* Sr2Pd4GeAs3 in C222, no. 21: optB88-vdW DOS near EF (about ±0.4 eV) 0.527 states/eV per atom
* BaPtAuAsSb in P4/nmm, no. 129: MS0 DOS near EF (about ±0.4 eV) 0.320 states/eV per atom
* CaPtAl in Pbcm: r²SCAN DOS near EF (about ±0.4 eV) 0.419 states/eV per atom
* La2Ag3GaAl4 in P-4m2: SCAN+rVV10 DOS near EF (about ±0.4 eV) 0.453 states/eV per atom
* Pd2InO4 in C2/c, Zn substituting for In, 1 in 4: PBEsol DOS near EF (about ±0.4 eV) 0.421 states/eV per atom
* Ca5Mg in P4/mmm, neutral Ca vacancy (site 3 of 3), 24-atom cell: r²SCAN DOS near EF (about ±0.4 eV) 1.037 states/eV per atom
* Hf5Ti2C7 in P-1, no. 2, Zr substitutional on Hf (Zr(Hf)) (site 3 of 3), 1 in 10: HSE06 DOS near EF (about ±0.4 eV) 0.105 states/eV per atom
* Ba4Ru3O10 in Cmce, no. 64, Cl substitutional on O (Cl(O)) (site 1 of 4), 1 in 20: PBEsol DOS near EF (about ±0.4 eV) 0.512 states/eV per atom, spin polarisation near the Fermi level -9.23 %, total spin moment per cell 2.655 μ_B, largest atomic spin magnetic moment 0.549 μ_B